Simulation summary

Within DFT-LDA, GaAl2As2Sb (space group I-4m2) (remark: doubtful) is found to have a me* of 0.08 mₑ. Within GGA-PBEsol, cubic Mg4P6As12S (space group I-43m) (remark: doubtful: the gap is so narrow that the bands may be inverted) is found to have a me* of 0.87 mₑ. Within DFT-LDA, CdMgZn2Te4 (space group I-4) is found to have a me* of 0.09 mₑ. Within r²SCAN+rVV10, trigonal HfZrTiSe6 (space group P312) is found to have a me* of 0.54 mₑ. Within PBEsol+D3(BJ), monoclinic AsSBr (space group P21/m) is found to have a me* of 0.25 mₑ. Within TM, cubic LiAg3ZrSe4 (space group P-43m) is found to have a me* of 0.29 mₑ. Within optB86b-vdW, orthorhombic LuSc3S3O4 (space group Amm2) (remark: doubtful) is found to have a me* of 0.48 mₑ. orthorhombic Al6P2As3Sb (space group Pmm2) was studied in DFT-LDA, where its me* equals 0.33 mₑ. monoclinic InAl2Te3 (space group C2/m) was studied in r²SCAN+D4, where its me* equals 0.43 mₑ. tetragonal ordered Mg0.6Hg0.4Se (space group I-4m2) was studied in HLE17, where its me* equals 0.20 mₑ. In3GaAlN5 (space group R3m) was studied in HSE, where its me* equals 0.13 mₑ. Within r²SCAN, tetragonal BaCaW2O8 (space group I-4) (remark: doubtful) is found to have a me* of 2.19 mₑ. Within HLE16, Ba2AgP (space group R-3m) is found to have a me* of 0.51 mₑ. triclinic Li4Si2SeS5 (space group P1) was studied in DFT-LDA (remark: doubtful), where its me* equals 0.49 mₑ. tetragonal ordered InP0.5Sb0.5 (space group I-42d) was studied in TASK, where its me* equals 0.06 mₑ. tetragonal SrSnN2 (space group I-42d) was studied in PBEsol+D3(BJ)-ATM, where its me* equals 0.23 mₑ. Within r²SCAN, monoclinic Fr2K4I4BrCl (space group Cm) is found to have a me* of 0.37 mₑ. Sr4Br3ClI4 (space group P1) was studied in DFT-LDA, where its me* equals 0.30 mₑ. tetragonal Na5PS (space group P4/mmm) was studied in PBEsol+D3(BJ), where its me* equals 0.16 mₑ. monoclinic CdHgSTe (space group Pm) was studied in HSE, where its me* equals 0.07 mₑ. Within GLLB-SC, orthorhombic Pb3CdSSe3 (space group Imm2) is found to have a me* of 0.46 mₑ. Within AK13, MgHgS2 (space group R-3m) is found to have a me* of 0.39 mₑ. monoclinic ScGaAl2N4 (space group P2/m) was studied in HSE, where its me* equals 0.30 mₑ. triclinic Cu2Al2S2TeSe (space group P1) was studied in DFT-LDA, where its me* equals 0.20 mₑ.